Ga2Al3As4Sb(11-20) surface (R3m), 8.3 Å film
functional: PET-OMat-S (machine-learned potential)
surface energy per unit area: 0.56 J/m²

In4Se3S (P3m1), neutral Se vacancy defect (Vac_Se) (site 3 of 3), 32-atom cell
functional: PBE+D3(BJ)
average outward breathing displacement of the defect's nearest neighbours: -0.263 Å
max. displacement of host atoms: 0.269 Å